Simulation summary

When Cu2CdSiS4 (space group Pmn21) (+1.5% uniaxial strain along [010]) is calculated with DFT (r2SCAN), the longest distance from Cu to its first shell of neighbours is 2.328 Å and the mean transverse strain is -0.444 %.
When orthorhombic Ti6Cd2Cu (space group No. 69) is calculated with DFT (r2SCAN), the longest distance from Cu to its first shell of neighbours is 3.011 Å.
When orthorhombic HfRhNiCu (space group No. 47) (+0.8% biaxial strain in the (001) plane) is calculated with DFT (r2SCAN), the longest distance from Cu to its first shell of neighbours is 2.771 Å and the strain normal to the (001) plane is -0.817 %.
When orthorhombic Ag8CuNi (space group No. 65) (-1.5% biaxial strain in the (001) plane) is calculated with DFT (r2SCAN), the longest distance from Cu to its first shell of neighbours is 2.864 Å and the strain normal to the (001) plane is 1.995 %.
When orthorhombic KLiCu2Br4 (space group No. 23) (+1% uniaxial strain along [010]) is calculated with hybrid DFT (HSE06), the longest distance from Cu to its first shell of neighbours is 2.672 Å.
When wurtzite-stannite Cu2ZnSiS4 (-1.5% biaxial strain in the (001) plane) is calculated with DFT (r2SCAN), the longest distance from Cu to its first shell of neighbours is 2.285 Å and the strain normal to the (001) plane is 0.900 %.
When Nb3CuAu2Zn6 (space group Cmmm) is calculated with DFT (r2SCAN), the longest distance from Cu to its first shell of neighbours is 2.779 Å.
When orthorhombic Cu2HgGeS2Te2 (space group No. 42) is calculated with DFT (r2SCAN), the longest distance from Cu to its first shell of neighbours is 2.574 Å.
When orthorhombic BaCu3O4 (space group No. 65) (+3% uniaxial strain along [001]) is calculated with DFT (r2SCAN) (remark: doubtful: two programs disagree under PBEsol), the longest distance from Cu to its first shell of neighbours is 1.932 Å.
We ran DFT (r2SCAN) on Cu2ZnSiSe2Te2 (space group Fmm2) and found that its longest distance from Cu to its first shell of neighbours is 2.546 Å.
When triclinic CuAlCOCl4 (space group No. 2) (-0.5% uniaxial strain along [100]) is calculated with r²SCAN+D3(BJ), the longest distance from Cu to its first shell of neighbours is 1.801 Å and the mean transverse strain is 0.251 %.
We ran hybrid DFT (HSE06) on monoclinic GeCu2O4 (space group No. 15) and found that its longest distance from Cu to its first shell of neighbours is 1.939 Å.
We ran DFT (r2SCAN) on orthorhombic Li5AgCu4 (space group No. 65) (-2.25% uniaxial strain along [100]) and found that its longest distance from Cu to its first shell of neighbours is 2.653 Å and its mean transverse strain is 0.630 %.
When chalcostibite CuSbS2 (space group No. 62) is calculated with DFT (r2SCAN), the longest distance from Cu to its first shell of neighbours is 2.307 Å.
We ran DFT (r2SCAN) on TaRuNiCu (space group Pmmm) and found that its longest distance from Cu to its first shell of neighbours is 2.745 Å.
We ran DFT (r2SCAN) on orthorhombic Cu2HgSnSe2Te2 (space group No. 42) (+1% uniaxial strain along [010]) and found that its longest distance from Cu to its first shell of neighbours is 2.565 Å and its mean transverse strain is -0.329 %.
When orthorhombic Cu2SiS3 (space group No. 36) (+0.75% biaxial strain in the (010) plane) is calculated with DFT (r2SCAN), the longest distance from Cu to its first shell of neighbours is 2.316 Å and the strain normal to the (010) plane is -0.596 %.
When monoclinic RhCuTe4 (space group No. 10) (+0.8% uniaxial strain along [100]) is calculated with DFT (r2SCAN), the longest distance from Cu to its first shell of neighbours is 3.112 Å and the mean transverse strain is -0.095 %.
We ran DFT (r2SCAN) on orthorhombic MgCuO2 (space group No. 67) (-3% uniaxial strain along [010]) and found that its longest distance from Cu to its first shell of neighbours is 1.994 Å and its mean transverse strain is 1.286 %.
When CuGeF6 (space group P-1) (-1.5% biaxial strain in the (001) plane) is calculated with hybrid DFT (HSE06), the longest distance from Cu to its first shell of neighbours is 1.937 Å.
When orthorhombic Cu2SiO3 (space group No. 36) (-1.6% biaxial strain in the (100) plane) is calculated with rVV10, the longest distance from Cu to its first shell of neighbours is 1.894 Å and the strain normal to the (100) plane is 2.209 %.
We ran DFT-PBEsol on orthorhombic CuSn4 (space group No. 68) (-2% uniaxial strain along [010]) and found that its longest distance from Cu to its first shell of neighbours is 2.775 Å and its mean transverse strain is 0.622 %.
We ran DFT (r2SCAN) on monoclinic Cu2CdSnSSe3 (space group No. 8) (+1% uniaxial strain along [010]) and found that its longest distance from Cu to its first shell of neighbours is 2.457 Å and its mean transverse strain is -0.329 %.
We ran DFT (r2SCAN) on orthorhombic Cu5Ga (space group No. 65) (-1% biaxial strain in the (001) plane) and found that its longest distance from Cu to its first shell of neighbours is 2.593 Å and its strain normal to the (001) plane is 1.361 %.
When monoclinic RbTlCuAuI4 (space group No. 5) (+1% uniaxial strain along [100]) is calculated with hybrid DFT (HSE06), the longest distance from Cu to its first shell of neighbours is 2.827 Å and the mean transverse strain is -0.280 %.
We ran DFT (r2SCAN) on orthorhombic Ca2CuO3 (space group No. 71) (-1% uniaxial strain along [100]) and found that its longest distance from Cu to its first shell of neighbours is 1.938 Å and its mean transverse strain is 0.112 %.
We ran DFT (r2SCAN) on Cu4Zn2Si2Se5S3 (space group P1) and found that its longest distance from Cu to its first shell of neighbours is 2.448 Å.
When monoclinic PdCu2 (space group No. 12) (+1.2% uniaxial strain along [100]) is calculated with DFT (r2SCAN), the longest distance from Cu to its first shell of neighbours is 2.674 Å and the mean transverse strain is -0.512 %.